At the RPBE at r²SCAN's lattice level, N on O's site next to Si on Al's site in alpha-Al2O3 (space group R-3c) (charge +1, C1 symmetry, atom: the defect's N, with 1 Si and 3 Al as neighbours) shows an Einstein wavenumber ν̃_E in the stiffest direction with the remaining atoms held fixed of 736 cm⁻¹.
According to HSE, the $\mathrm{Zr_{Hf}}$-$\mathrm{La_{Hf}}$ complex in monoclinic hafnium(IV) oxide (q = +2, S = 3/2, approximately C1 symmetry) has a combined contribution of all hafnium atoms to the net spin magnetisation of -0.08 electrons, a combined contribution of all lanthanum atoms to the net spin magnetisation of 0.04 electrons, a combined contribution of all oxygen atoms to the net spin magnetisation of 3.07 electrons and a combined contribution of all zirconium atoms to the net spin magnetisation of -0.03 electrons.
At the level of a mean-field microkinetic model on optB88-vdW//rev-vdW-DF2 (worse than guessing on published processes), thermal ALD of Mo$_{5}$Si$_{3}$ from the heteroleptic molybdenum precursor Mo((CH$_{3}$)$_{3}$CN)2(N(CH$_{3}$)$_{2}$)2 and the co-reactant SiH$_{3}$N(CH$_{3}$)$_{2}$ on Si-terminated Mo$_{5}$Si$_{3}$(110) (doses: 10 Pa for 2 s then 100 Pa for 10 s, with 5 s purges) (remark: this model missed its lab check; growth from the precursor alone may be false; the model has no sink for the precursor's carbon, so any that stays limits growth; no growth of Mo5Si3, with solid Si3N4 favoured; that may be false, as this functional puts deposition too far uphill) shows a net Mo loading per cycle at T = 200 °C of 0.00 atoms/nm², a net Si loading per cycle at T = 200 °C of 0.00 atoms/nm², a net Mo loading per cycle at T = 300 °C of 0.061 atoms/nm² and a net Si loading per cycle at T = 300 °C of 0.12 atoms/nm².
According to LAK on r²SCAN geometries, an O atom (bonded to 4 In at 2.12 to 2.25 Å) in non-crystalline In-Zn oxide of metal composition In:Zn = 5:1 (non-defective cell, melt-quench realization 5) (remark: such values missed their lab check; a learned potential made the glass) has a ¹⁷O QCC (C_Q) of 2.11 MHz.
According to r²SCAN, a Ga atom (bonded to 4 O; 3.65 Å from the defect) at an O vacancy holding two H (charge +2; as one H on metal and a hydroxyl; the missing O was bonded to 1 In, 1 Ga and 1 Zn; nearest metals Ga at 2.1 Å, Zn at 2.2 Å, In at 2.7 Å, Ga at 2.8 Å and Zn at 3.1 Å) in amorphous indium gallium zinc oxide with an atomic ratio of In:Ga:Zn = 1:4:1 (remark: such values missed their lab check; a learned potential made the glass) has a C_Q (e²qQ/h) of ⁷¹Ga of -11.1 MHz and an asymmetry parameter of the nuclear quadrupole interaction of 0.78.
At the r²SCAN+rVV10 level, the reaction S-S + HBr → S-Br + H-S of one molecule with one S-S bond in a-GeS$_{2}$ (at one 2.06 Å bond picked as typical, with the attacked S bonded to 2 S, and the leaving S to 1 S and 1 Ge at an angle of 96° to the bond) (remark: a learned potential made the glass) shows a calculated band gap E$_{g}$ at Γ of the pristine host (no molecule present) of 1.96 eV, a calculated zone-center band gap of the supercell with the intact molecule next to the reaction site of 1.94 eV, a calculated E$_{g}$(Γ) at the transition state of 1.39 eV and a calculated Γ-point electronic gap of the cell in the reaction's final state of 1.87 eV.
At the GGA-PBEsol level, an SnS-type monolayer of SnSe (at +4% strain along the zigzag axis with the other axis held, in a form that is relaxed from a start with the two planes slid opposite ways, and the metals close together between the chalcogens, on the polar form's lattice) (remark: not checked against measurements; the gap closes, so it's sensitive to the k-mesh; the polar form is unstable) shows a relative energy E$_{rel}$ with the polar configuration as reference of 378.67 meV per 4-atom cell.
According to harmonic transition-state theory on RPBE//rev-vdW-DF2, the reaction of adsorbed Co(CH$_{2}$CHCH$_{2}$)(CO)$_{3}$ with adsorbed hydrogen to form adsorbed Co(CO)$_{3}$ and adsorbed CH$_{3}$CHCH$_{2}$ on Co/Si-terminated CoSi(100) carrying 15.4 preadsorbed H atoms per nm² (supercell area of 1.56 nm²) (remark: an adsorbed state may be short-lived; the barrier may be too low, as DFT didn't follow the whole path; only an estimate, as no saddle converged; may be too fast, as any rise to the separated fragments isn't counted; further bonds break past the saddle) has a log10 of the forward rate constant in site⁻¹ s⁻¹ at 200 °C and unit coverages of 8.3, a log10 of the forward rate constant in site⁻¹ s⁻¹ at 300 °C and unit coverages of 9.5 and a log10 of the forward rate constant in site⁻¹ s⁻¹ at 400 °C and unit coverages of 10.4.
At the PBEsol on r²SCAN geometries level, neutral $\mathrm{V_{Ti}}$ in TiSi$_{2}$ (titanium disilicide) (space group No. 63) (element-rich limits at μ$_{i}$ = μ$_{i}$(pure element) or where a vacancy formation energy reaches zero, other compounds neglected) (remark: not checked against measurements) shows an energy of formation at Ti-rich chemical potentials of 2.94 eV and an energy of formation at Si-rich chemical potentials of 0.93 eV.
According to r²SCAN on HSE06 geometries, the $\mathrm{Ni_{i}}$-$\mathrm{Zn_{Si}}$ complex in Si (elemental silicon) (charge 0, spin 1, about C3v symmetry, nucleus: Si with 4 Si at 2.35 to 2.37 Å, 4.3 Å from the atom with the most spin, mean of 6 alike) (remark: the ground state is unsure) has a ∫(ρ↑ − ρ↓) dV over the atom's Voronoi cell of 0.024 electrons.
At the r²SCAN+rVV10 level, Cr-doped rocksalt GaN with 16.7% of the cation sites substituted (zero pressure, one Ga$_{40}$Cr$_{8}$N$_{48}$ SQS) (remark: an electronic state is unsure) shows a volume per cation of 18.58 Å3 and a net spin magnetic moment of the simulation cell, parallel initial spins of 24 μ_B.
At the TASK level, a near-interface V_Se in a-Al$_{2}$O$_{3}$/1L WSe$_{2}$ (1.6 Å from interface 1 on the monolayer WSe$_{2}$ side, 3-fold W-coordinated site) (remark: one site in one model; one charge is only metastable; includes a wider rearrangement of the stack; the same calculation in HSE06 missed its lab check) shows a trap energy above the valence band of 1L WSe$_{2}$, -1/-2 transition of 1.87 eV.